First-principles data

Within PBEsol, SrMgC4 (C2/m) is found to have a hole effective mass mh* harmonically averaged over directions of 1.963 mₑ.
Within HSE06, ordered HfSn0.5Si0.5O4 (Imm2) is found to have a hole effective mass mh* harmonically averaged over directions of 1.648 mₑ.
Within MS2, Sn2Mg2GeO8 (C2) (remark: doubtful) is found to have a hole effective mass mh* harmonically averaged over directions of 2.683 mₑ.
ordered Cs0.5K1.5LiSb (Pm) was studied in PBEsol+D3 (remark: doubtful), where its hole effective mass mh* harmonically averaged over directions equals 1.885 mₑ.